DFT results

Compound	System	Theory	Remark	W 4f7/2 BE (vs. EF, one-point calibration to experiment) [eV]	XPS chemical shift of W 4f7/2 from the substrate component [eV]
clean (110) surface of tungsten	surface W atom (bonded to 10 W, and to 2 C of the adsorbate; 0.1 Å above the adsorbate-free surface's top heavy atom; one of 2 alike) beside intact adsorbed benzene, adsorbed at a surface density of 0.88 × 10¹⁴ per cm²	RPBE ΔSCF on r2SCAN+rVV10 geometries	its lab check passed, but had no case like this	31.23	-0.16